DFT results

| Crystal | Case | Functional | Remark | Result |
|---|---|---|---|---|
| amorphous SiO₂ surface bearing 4.1 OH groups per nm² | reaction O-H* + Mo(NtBu)2(NMe2)2 → O-Mo(NtBu)2(NMe2)* + HNMe2 (Mo(NtBu)2(NMe2)2 = bis(tert-butylimido)bis(dimethylamido)molybdenum) at a full inhibitor layer of trimethoxy(propyl)silane (bound by Si(nPr)(OMe)3 + H* → SiC5H13O2* + CH4O; 2.8 per nm²), 1.45 nm² surface unit cell, gas-phase pressure of 10 Pa | transition-state theory on optB88-vdW//r2SCAN+rVV10 | not checked against measurements; from a constrained structure, not a true saddle; one patch of a glass that a learned potential made; the slab has a lower form; with estimated vibrations | base-10 logarithm of the unimolecular rate constant from the adsorbed state in s⁻¹ at 250 °C -42.8 |
| amorphous HfO₂ surface bearing 6.7 OH groups per nm² | reaction ZrCp(NMe2)3 → Zr(C5H5)(NMe2)2* + NMe2* (ZrCp(NMe2)3 = (cyclopentadienyl)tris(dimethylamido)zirconium), 1.19 nm² surface unit cell, gas-phase pressure of 10 Pa | transition-state theory on optB88-vdW//r2SCAN+rVV10 | r2SCAN+rVV10 missed its lab check on sticking probabilities; a lower path may exist; includes a rearrangement of the surface; one patch of a glass that a learned potential made; the saddle may be that of another motion; with estimated vibrations | base-10 logarithm of the unimolecular rate constant from the adsorbed state in s⁻¹ at 250 °C -1.0 |
| amorphous Al₂O₃ surface bearing 7.2 OH groups per nm² | reaction C2H5* + H2 → C2H6 + H* at a full inhibitor layer of iodoethane (bound by EtI + H* → C2H5* + HI; 4.5 per nm²), 1.11 nm² surface unit cell, gas-phase pressure of 10 Pa | transition-state theory on optB88-vdW//r2SCAN+rVV10 | r2SCAN+rVV10 missed its lab check on layers' densities and losses; one patch of a glass that a learned potential made; the slab has a lower form; with estimated vibrations | base-10 logarithm of the unimolecular rate constant from the adsorbed state in s⁻¹ at 250 °C -24.0 |
| clean (110) surface of tungsten | reaction Mo(NtBu)2(NMe2)2 → Mo(NtBu)(NMe2)2* + NtBu* (Mo(NtBu)2(NMe2)2 = bis(tert-butylimido)bis(dimethylamido)molybdenum) at a full inhibitor layer of trimethoxy(propyl)silane (bound by Si(nPr)(OMe)3 → SiC5H13O2* + CH2O* + ½ H2; 2.0 per nm²), 1.48 nm² surface unit cell, gas-phase pressure of 10 Pa | transition-state theory on rev-vdW-DF2//r2SCAN+rVV10 | not checked against measurements; from a constrained structure, not a true saddle; its electronic state is in doubt; with estimated vibrations | base-10 logarithm of the unimolecular rate constant from the adsorbed state in s⁻¹ at 250 °C -69.0 |
| non-crystalline Si₃N₄ with 4.3 surface NH₂ and 4.3 surface NH per square nanometer | reaction [C6H5O]* + MoO2Cl2 → Cl* + [C6H5O]MoO2Cl at a full inhibitor layer of phenol (bound by phenol → C6H5O* + H*; 1.7 per nm²), 1.16 nm² surface unit cell, gas-phase pressure of 10 Pa | transition-state theory on rev-vdW-DF2//r2SCAN+rVV10 | not checked against measurements; its edge-sharing tetrahedra may be unusually reactive; one patch of a glass that a learned potential made; the slab has a lower form; with estimated vibrations | base-10 logarithm of the unimolecular rate constant from the adsorbed state in s⁻¹ at 400 °C -1.7 |
| clean (110) surface of molybdenum | reaction [C6H12BO2]* + MoCl5 → Cl* + [C6H12BO2]MoCl4* at a full inhibitor layer of pinacolborane (bound by HBpin → BC6H12O2* + ½ H2; 2.6 per nm²), 1.54 nm² surface unit cell, gas-phase pressure of 10 Pa | transition-state theory on rev-vdW-DF2//r2SCAN+rVV10 | not checked against measurements; each molecule is taken to wait as the bound ion; from a constrained structure, not a true saddle; the adsorbed precursor is ionized, so this holds only at about one per cell; with estimated vibrations | base-10 logarithm of the unimolecular rate constant from the adsorbed state in s⁻¹ at 400 °C -15.9 |
| clean (0001) surface of ruthenium | reaction Ru(PhEt)(Et-chd) → Ru(PhEt)* + Et-chd* (Ru(PhEt)(Et-chd) = (1-ethyl-1,4-cyclohexadiene)(ethylbenzene)ruthenium) at a full inhibitor layer of butylphosphonic acid (bound by BuPO3H2 → PC4H10O3* + ½ H2; 5.7 per nm²), 1.57 nm² surface unit cell, gas-phase pressure of 10 Pa | transition-state theory on rev-vdW-DF2//r2SCAN+rVV10 | not checked against measurements; a surface atom is drawn up, over an unknown barrier; crowded by its periodic images; from a constrained structure, not a true saddle; its electronic state is in doubt; the reference layer relaxed to a lower form; with estimated vibrations | base-10 logarithm of the unimolecular rate constant from the adsorbed state in s⁻¹ at 250 °C -56.2 |
| dimerized Si(100)-(2×1) surface saturated with one Cl atom per dimer atom | reaction SiH3Me → SiH2Me* + H* (opening one of the surface's Si-Si bonds; SiH3Me = methylsilane), 1.18 nm² surface unit cell, gas-phase pressure of 10 Pa | transition-state theory on ωB97M-V//r2SCAN+rVV10 | r2SCAN+rVV10 missed its lab check on sticking probabilities; a higher saddle may lie on the way; with estimated vibrations | base-10 logarithm of the unimolecular rate constant from the adsorbed state in s⁻¹ at 250 °C -11.3 |
| clean (111) surface of copper | reaction AlMe3 → C3H8Al* + H* (by C-H scission; AlMe3 = trimethylaluminium) at a full inhibitor layer of acetic acid (bound by AcOH → C2H3O2* + ½ H2; 6.7 per nm²), less one molecule per cell,, 1.48 nm² surface unit cell, gas-phase pressure of 10 Pa | transition-state theory on rev-vdW-DF2//r2SCAN+rVV10 | not checked against measurements; the inhibitors move aside, over an unknown barrier; with estimated vibrations | base-10 logarithm of the unimolecular rate constant from the adsorbed state in s⁻¹ at 250 °C -1.3 |
| amorphous Si2N2O with 1.7 NH2, 3.4 OH and 3.4 NH per nm² | reaction N-H* + PH2(tBu) → N-PH2* + isobutane (PH2(tBu) = (tert-butyl)phosphine), 1.18 nm² cell, gas at 10 Pa | transition-state theory on rev-vdW-DF2//r2SCAN+rVV10 | this method missed its lab check on sticking probabilities; its edge-sharing tetrahedra may be unusually reactive; one patch of a glass that a learned potential made; the slab has a lower form; with estimated vibrations | base-10 logarithm of the unimolecular rate constant from the adsorbed state in s⁻¹ at 250 °C -17.2 |
| amorphous TiO₂ surface bearing 4.1 OH groups per nm² | reaction O-H* + MoCl5 → O-MoCl4* + HCl at a full inhibitor layer of butanethiol (bound by BuSH + OH* → C4H9S* + H2O; 2.7 per nm²), 1.46 nm² surface unit cell, gas-phase pressure of 10 Pa | transition-state theory on rev-vdW-DF2//r2SCAN+rVV10 | not checked against measurements; a lower path may exist; an unconfirmed saddle; one patch of a glass that a learned potential made; with estimated vibrations | base-10 logarithm of the unimolecular rate constant from the adsorbed state in s⁻¹ at 400 °C 2.4 |
| amorphous WO₃ with an OH density of 4.1 nm⁻², as a model of native W oxide | reaction O-H* + MoO2Cl2 → O-MoOCl2(OH)*, 1.46 nm² surface unit cell, gas-phase pressure of 10 Pa | transition-state theory on optB88-vdW//r2SCAN+rVV10 | r2SCAN+rVV10 missed its lab check on sticking probabilities; one patch of a glass that a learned potential made; with estimated vibrations | base-10 logarithm of the unimolecular rate constant from the adsorbed state in s⁻¹ at 250 °C 10.2 |